{"formula": "cubic ScB₁₂(100) on top of hexagonal AlN(112̄0)", "xc": "r2SCAN+rVV10", "shortest nearest-neighbor distance across the interface [Å]": 1.50, "dipole-induced potential shift at the interface [eV]": 1.07}